Computed values

r2SCAN+rVV10 run on amorphous SiO2 with an OH coverage of 4.1 nm⁻², etch step (*O)3SiF + HF(g) + HF(g) → (*O)2SiF2 + *OH + HF(g) (HF breaking the Si-O back bond, with a second HF as the proton's relay), at a site where one Si atom starts bonded to F at 1.59, O at 1.60, O at 1.62, O at 1.63 Å, 1.45 nm² cell (remark: one patch of a glass that a learned potential made; one site of one small amorphous model; the reference surface relaxed to a lower form; the surface is metastable, as it has a lower form) finished: length of the new Si-F bond in the product = 1.58 Å, length of the new O-H bond in the product = 0.96 Å
r2SCAN+rVV10 run on Si(111) with one H on each top Si atom, etch step (*Si)3SiH + HF(g) + HF(g) → (*Si)3SiF + HF(g) + H2(g) (HF replacing H, with a second HF as the proton's relay), 1.15 nm² cell finished: length of the new Si-F bond in the product = 1.62 Å